First-principles data

DFT (PBEsol) gives a Cl(As) center in zinc-blende InAs (net charge +2 e) (remark: the host's gap nearly or wholly closes in this functional) a k_stretch(Cl–In) for the 4 nearest In atoms of -0.1 eV/Å².